Compound	System	Theory	Remark	Fermi contact term of the ¹H hyperfine interaction [MHz]	¹H hyperfine coupling tensor principal component (smallest in magnitude) [MHz]	¹H HFCC (intermediate-magnitude principal component) [MHz]	Largest-magnitude eigenvalue of the ¹H hyperfine matrix [MHz]
amorphous InGaZnO$_{4}$	H atom (neighbours Zn at 1.71 Å (which has 3 O), Zn at 1.76 Å (3 O); nearest O at 2.82 and 2.90 Å) at an O vacancy holding one H (charge 0; as H on metal; the missing O was bonded to 1 Ga and 2 Zn; nearest metals Ga at 1.9 Å, Zn at 1.9 Å, Zn at 2.2 Å, Zn at 3.4 Å and Ga at 3.8 Å)	r²SCAN	not checked against measurements; a learned potential made the glass; it may ionize in a larger cell; this form is never the stable one in HSE06	101	95.0	97.0	110